First-principles data

Q: What does PBE give for InN$_3$ScY [P3m1, No. 156]?
A: The Hill shear modulus is 95.21 GPa, the E$_{Hill}$ is 240.5 GPa, the elastic constant C$_{11}$ is 327.1 GPa, the elastic constant C$_{12}$ is 102.5 GPa and the elastic constant C$_{13}$ is 84.41 GPa.